Computed values

cubic CSi [F4̄3m, #216], interstitial boron at the 90° Shockley partial with an carbon core, Burgers vector 1/6⟨112⟩, line along ⟨110⟩, glide plane (111), core structure: glide set, with the double-period reconstruction, one defect per 12.3 Å of line by r2SCAN (remark: not checked against measurements) => +1/-1 charge-state transition energy at the dislocation core, referenced to the bulk valence band edge 1.18 eV, +3/+2 charge-state transition energy in the bulk crystal, away from the dislocation, referenced to the bulk valence band edge 0.91 eV, +2/+1 charge-state transition energy in the bulk crystal, away from the dislocation, referenced to the bulk valence band edge 1.19 eV